Computed values

r²SCAN predicts that zirconium diffusion via vacancies in V2N (divanadium nitride) in No. 162 (replacing vanadium, with a vanadium-site vacancy as its partner) (remark: this method missed its lab check) has an E_a for diffusion at constant c_v of 2.31 eV.

r²SCAN gives cobalt diffusion via vacancies in AlIr in No. 221 (replacing aluminum, with an aluminum-site vacancy as its partner) (remark: this method missed its lab check; the ideal crystal is unstable in this method) an E_a for diffusion at constant c_v of 2.84 eV.